Simulation summary

According to LAK ΔSCF on r2SCAN geometries, an O atom (neighbours Zn at 1.89 Å (which has 4 O), Zn at 1.98 Å (4 O), In at 2.04 Å (6 O), In at 2.15 Å (6 O)) in amorphous In-Zn-O with In:Zn = 1:1 (melt-quench model no. 4, without defects) (remark: not checked against measurements; a learned potential made the glass) has an O 1s chemical shift in binding energy, referenced to the average of all O sites in the defect-free film of 0.43 eV.
According to rev-vdW-DF2, F in place of one N atom 4.3 Å below the TiN(100) surface has a perpendicular height of fluorine measured from the outermost atoms of the clean surface of -4.27 Å, an off-site relaxation distance of fluorine of 0.02 Å, a F–Ti NN distance of 2.28 Å, a Bader charge on F of -0.88 e and a largest atomic displacement in the host lattice of 0.24 Å.
At the transition-state theory on rev-vdW-DF2//r2SCAN+rVV10 level, the reaction O-H* + MoOCl4 → O-MoCl4(OH)* on amorphous Ta2O5 with 4.7 OH per nm² (1.27 nm² cell, gas at 10 Pa) (remark: this method missed its lab check on sticking probabilities; includes a surface proton's move; one patch of a glass that a learned potential made; the product can fall back, so it assumes a further step that takes 1 s; the slab has a lower form; with estimated vibrations) shows a log10 of net reaction events per site per second at 150 °C, disregarding competing reactions of -7.8, a log10 of net reaction events per site per second at 250 °C, disregarding competing reactions of -6.9, a log10 of net reaction events per site per second at 350 °C, disregarding competing reactions of -7.9 and a log10 of net reaction events per site per second at 450 °C, disregarding competing reactions of -8.7.
At the r2SCAN meta-GGA level, a free-standing 0.61 nm diameter [2-1-10] nanowire of TaN (P-6m2) (8 atoms per repeat, as Ta4N4, 300 K, current along the wire, by projection on atomic spheres) (remark: magnetic here, unlike the bulk, perhaps spuriously) shows a proportion of the total ballistic conductance G_bal on atoms with reduced coordination of 98.0 %.
At the HSE06 on r2SCAN geometries level, a Zn atom (neighbours O at 1.99, 2.00 and 2.04 Å; H at 1.66 Å; nearest metal Zn at 2.97 Å; 1.66 Å from the defect) at interstitial H (charge -1; as H on metal; nearest metals Zn at 1.7 Å, Zn at 1.7 Å, In at 2.7 Å, In at 3.0 Å and Zn at 3.0 Å) in amorphous In-Zn-O with In:Zn = 1:5 (remark: such values missed their lab check; a learned potential made the glass; usually not the lowest form at this charge) shows a ⁶⁷Zn quadrupole coupling C_Q (eQV_zz/h) of -18.8 MHz and an electric field gradient asymmetry parameter of 0.47.
At the LAK on r2SCAN geometries level, a Ga atom (bonded to 4 O; 3.60 Å from the defect) at interstitial H (charge +1; as a hydroxyl; nearest metals In at 2.6 Å, In at 2.6 Å, In at 2.7 Å, Ga at 2.8 Å and Ga at 2.8 Å) in amorphous InGaZnO4 of low density (5.53 g/cm³) (remark: such values missed their lab check; a learned potential made the glass; includes a lasting rearrangement of the glass) shows a ⁷¹Ga quadrupole coupling C_Q (eQV_zz/h) of -25.0 MHz.
According to r2SCAN+rVV10, the etch step (*Si)GeH2F + HF(g) + H2O(g) → *SiH + GeH2F2(g) + H2O(g) (HF breaking the last Ge-Si back bond, with H2O as the proton's relay) on Si(111) surface with each topmost Si atom bonded to one H atom (simulation cell of 1.15 nm²) has an interatomic distance between the newly bonded Si and H atoms in the product of 1.50 Å.
According to ωB97M-V//ωB97X-D3(BJ) (ωB97X-V for some structures), the exchange reaction RuOF4(g) + Al(CH3)3(g) → RuO(CH3)F3(g) + Al(CH3)2F(g) has an Eckart tunneling correction factor for the highest transition state at 100 °C of 1, an Eckart tunneling correction factor for the highest transition state at 200 °C of 1, an Eckart tunneling correction factor for the highest transition state at 300 °C of 1 and an Eckart tunneling correction factor for the highest transition state at 400 °C of 1.
According to r2SCAN meta-GGA, aluminum diboride (P6/mmm) (remark: not checked against measurements) has a squared Drude plasma frequency (ħω_p)² along a of 71.3 eV² and a cc component of the squared intraband plasma frequency, (ħω_p,cc)² of 111 eV².
According to transition-state theory on optB88-vdW//r2SCAN+rVV10, the reaction [C2H5S]* + Hf(NMe2)4 → NMe2* + [C2H5S]Hf(NMe2)3 (Hf(NMe2)4 = tetrakis(dimethylamido)hafnium) at a full inhibitor layer of ethanethiol (bound by EtSH → C2H5S* + ½ H2; 6.1 per nm²), less one molecule per cell, on bare Cu(111) (1.48 nm² cell, gas at 10 Pa) (remark: not checked against measurements; from a constrained structure, not a true saddle; with estimated vibrations) has a log10 k_fwd (k_fwd in s⁻¹, adsorbed reactant) at 250 °C of -10.4.
According to r2SCAN with HSE06 band edges, Br on Ge's site in diamond-cubic Ge (Fd-3m) (remark: an unsure finite-size correction; not converged with the cell's size; spin-orbit coupling matters here, and is left out; this method missed its lab check) has a trap level Et − Ev (-/0) of 0.69 eV and a trap depth Ec − Et (-/0) of 0.07 eV.
At the scalar-relativistic r2SCAN level, an isolated pair of neutral Mg and Tl atoms (lowest electronic state found, relative to the separate atoms) (remark: not checked against measurements; lacks spin-orbit coupling, which matters here) shows an interaction potential at an internuclear distance of 2.6 Å of -0.303 eV and an interaction potential at an internuclear distance of 2.8 Å of -0.469 eV.
According to DD-RSH-CAM, a zirconium dopant on a carbon site in 3C-silicon carbide (remark: less sure for a partly filled d or f shell) has a trap level Et − Ev (2+/3+) of 0.62 eV and a trap depth Ec − Et (2+/3+) of 1.83 eV.
According to r2SCAN meta-GGA, a pair made of an interstitial copper atom and a silicon dopant on a hafnium site in monoclinic hafnia (charge -1, C1 symmetry, local vibrational mode: the highest of 2, mainly a stretch of O-Si) (remark: its lab check passed, but had no case like this; may lie within the host's longitudinal optical band) has a mode frequency (harmonic) of 861 cm-1 and a harmonic frequency with the defect's ²⁸Si replaced by ³⁰Si of 856 cm-1.
According to transition-state theory on rev-vdW-DF2//r2SCAN+rVV10, the reaction O-[C3H9Si]* + Hf(NMe2)4 → O-Hf(NMe2)3* + [C3H9Si]NMe2 (Hf(NMe2)4 = tetrakis(dimethylamido)hafnium) at a full inhibitor layer of (dimethylamino)trimethylsilane (bound by SiMe3(NMe2) + H* → SiC3H9* + C2H7N; 2.5 per nm²), less one molecule per cell, on OH-terminated disordered RuO2 layer on Ru(0001) at 3.8 OH/nm², modelling native ruthenium oxide (10 Pa gas pressure, 1.57 nm² cell) (remark: not checked against measurements; from a constrained structure, not a true saddle; its electronic state is in doubt; one patch of a glass that a learned potential made; other bonds change too; the top may be a constrained point on the way into the layer; with estimated vibrations) has a log10 k_fwd (k_fwd in s⁻¹, adsorbed reactant) at 250 °C of -13.9.
At the harmonic transition-state theory on r2SCAN+rVV10//rev-vdW-DF2 level, bond cleavage in adsorbed SiCl2F yielding SiCl2* + F* on the Mo/Si termination of tetragonal MoSi2(110) (remark: the same calculation in rev-vdW-DF2 missed its lab check on barriers; no saddle was found on the path) shows a log10 of the forward rate coefficient in s⁻¹ at 200 °C of 5.9, a log10 of the forward rate coefficient in s⁻¹ at 300 °C of 7.4, a log10 of the forward rate coefficient in s⁻¹ at 400 °C of 8.4 and a log10(k_rev/s⁻¹) at 300 °C, per site at unit coverages of 12.5.
At the optB88-vdW//rev-vdW-DF2 level, conversion of adsorbed cyclic CCCHCHCH into adsorbed CCHCHCHC on Al3Ti(110) with Al termination (remark: the same calculation in rev-vdW-DF2 missed its lab check) shows a barrier height from the adsorbed reactant to the transition state of 0.49 eV.
At the r2SCAN+SOC + Boltzmann transport with a constant mean free path level, RuSn2 (I4/mcm) (DFT-r2SCAN optimised crystal structure) (remark: the same calculation in r2SCAN missed its lab check; a component's sign depends on the scattering that is assumed) shows an ordinary low-field Hall coefficient RH for B ∥ a at 295 K (negative for electrons) of 1.74 ×10⁻¹⁰ m³/C, an ordinary Hall resistivity per unit field ρH/B at 295 K for weak B along c (negative for electron-like conduction) of 1.38 ×10⁻¹⁰ m³/C and an ordinary RH at 295 K (low-field limit, directional average, negative if electron-like) of 1.62 ×10⁻¹⁰ m³/C.
At the rev-vdW-DF2//r2SCAN+rVV10 level, MoO2Cl2 adsorbed on a full inhibitor layer of pivalic acid (bound by tBuCOOH + OH* → C5H9O2* + H2O; 3.6 per nm²), less one molecule per cell, on amorphous Al2O3 with 7.2 OH per 100 Å² of surface (A = 1.11 nm² per cell) (remark: not checked against measurements; one patch of a glass that a learned potential made; the slab has a lower form) shows an adsorption energy of the intact molecule, negative when bound of -0.86 eV.
At the harmonic transition-state theory on optB88-vdW//rev-vdW-DF2 level, SiCl2CH2CHCH2* dissociation to SiClCH2CHCH2* + Cl* on Si-terminated PtSi(011) (cell axes ordered b < a < c) (remark: the same calculation in rev-vdW-DF2 missed its lab check on barriers) shows a log10 of the forward rate coefficient in s⁻¹ at 200 °C of 11.7, a log10 of the forward rate coefficient in s⁻¹ at 300 °C of 11.9, a log10 of the forward rate coefficient in s⁻¹ at 400 °C of 12.1 and a log10(k_rev/s⁻¹) at 300 °C, per site at unit coverages of 7.4.
At the transition-state theory on rev-vdW-DF2//r2SCAN+rVV10 level, the reaction Hf(OtBu)4 → C16H35HfO4* + H* (by C-H scission; Hf(OtBu)4 = tetrakis(tert-butoxo)hafnium) at a full inhibitor layer of acetic acid (bound by AcOH → C2H3O2* + ½ H2; 7.6 per nm²) on clean Ru(0001) surface (10 Pa gas pressure, 1.57 nm² cell) (remark: not checked against measurements; from a constrained structure, not a true saddle; the final products' energy is unknown; the inhibitors move aside, over an unknown barrier; with estimated vibrations) shows a log10 of net reaction events per site per second at 150 °C, disregarding competing reactions of -55.4, a log10 of net reaction events per site per second at 250 °C, disregarding competing reactions of -45.9 and a log10 of net reaction events per site per second at 350 °C, disregarding competing reactions of -39.4.
According to r2SCAN meta-GGA, Sn interstitial in a-AlN (charge state +1, averaged over cells) (remark: not checked against measurements; a learned potential made the glass; charge or spin leaves the guest in some cells) has an Em for migration 10 Å away from the lowest-energy site of 4.60 eV.
According to B2GP-PLYP-D3(BJ)//ωB97X-D3(BJ), the gas-phase dissociation WF5(NH2) → WF4(NH2) + F (remark: not checked against measurements) has an energy required to break the bond at T = 0 K of 4.42 eV.
At the HSE06 on r2SCAN geometries level, an O atom (neighbours In at 2.11 Å (which has 6 O), In at 2.12 Å (4 O), In at 2.20 Å (5 O), In at 2.20 Å (6 O); 2.68 Å from the defect) at an O vacancy holding one H (charge +1; as H on metal; the missing O was bonded to 4 In; nearest metals In at 2.2 Å, In at 2.2 Å, In at 2.3 Å, In at 2.3 Å and In at 3.4 Å) in amorphous 10:1:1 indium-gallium-zinc oxide (remark: such values missed their lab check; a learned potential made the glass) shows an oxygen-17 quadrupolar coupling C_Q of -2.14 MHz and an electric field gradient asymmetry parameter of 0.70.
According to LAK on r2SCAN geometries, an O atom (bonded to 1 In and 3 Zn; 2.87 Å from the defect) at interstitial H (charge -1; as a hydroxyl; nearest metals Zn at 2.0 Å, Zn at 2.2 Å, Zn at 2.6 Å, In at 2.6 Å and Zn at 2.7 Å) in amorphous In-Zn-O with In:Zn = 1:3 (remark: such values missed their lab check; a learned potential made the glass; it may ionize in a larger cell; metals trap two of the electrons, and in HSE06 such forms are almost never as stable as charge +1) has an oxygen-17 quadrupolar coupling C_Q of 2.96 MHz.
According to ωB97M-V//r2SCAN+rVV10, SiH2I2 adsorbed on fluorinated β-Ga2O3(010) with 2.9 terminal and 8.7 bridging F per nm² (molecular adsorption, coverage 0.73 nm⁻²) (remark: not checked against measurements; the surface is metastable, as it has a lower form; at best metastable, as a reacted form is lower in r2SCAN+rVV10) has an adsorption energy (negative if bound) of -1.09 eV.
According to RPBE at r2SCAN's lattice, a pair made of a phosphorus vacancy and a nitrogen dopant on a phosphorus site in indium(III) phosphide (charge +3, Cs symmetry, local vibrational mode: the 3rd highest of 3) has a harmonic frequency calculated in the 64-atom host supercell with one k-point of 382 cm-1.
At the optB88-vdW//rev-vdW-DF2 level, NO* on Al-terminated γ-TiAl(110) (in-plane cell area 1.37 nm²) (remark: not checked against measurements; at best metastable in rev-vdW-DF2) shows an average binding energy per adsorbate at 4.4 per nm², with negative meaning bound of -3.51 eV and an average binding energy per adsorbate at 9.5 per nm², with negative meaning bound of -3.08 eV.
According to a collision-limit estimate on r2SCAN-D4//PBE0-D3(BJ), the gas-phase reaction Si(GeH3)F3 → SiF3 + GeH3 (remark: not checked against measurements) has a log10 of an upper bound on the high-pressure rate constant in s⁻¹ at 200 °C of -15.9, a log10 of an upper bound on the high-pressure rate constant in s⁻¹ at 300 °C of -10.0 and a log10 of an upper bound on the high-pressure rate constant in s⁻¹ at 400 °C of -5.8.
At the RPBE//rev-vdW-DF2 level, scission of chemisorbed SiH3F into adsorbed SiH2F and adsorbed H on CsCl-type RuSi(110) with Ru/Si termination (remark: it probably has a faster way to split) shows a barrier height from the adsorbed reactant to the transition state of 0.42 eV and an ETS − E(gas-phase reactant) of -0.61 eV.
At the ωB97M-V/SMD//B3LYP-D4 level, the second intermediate in the aqueous cleavage of the Si-C bond of Si(OH)3-C(SiH3)3 (a cluster model of SiC or SiCO) by HF2⁻ (3 further explicit waters, etchant at 1 mol/L, associative path; at this point: with the bond broken and a new group on the center) shows an IAO atomic charge at the Si centre of 2.00 e, a q_IAO(leaving C) of -1.52 e and a Wiberg bond index (WBI) for the new Si-F bond of 0.61.
At the rev-vdW-DF2 level, SiN(CH3)2 adsorbed on Co/Si-terminated CoSi(100) shows a d(N_ads–Co_surf), shortest of 2.07 Å, a d(Si_ads–Co_surf), shortest of 2.29 Å, a shortest bond from adsorbate Si to surface Si of 2.58 Å, a C–N bond distance in the adsorbate of 1.48 Å and a N–Si bond distance in the adsorbate of 1.95 Å.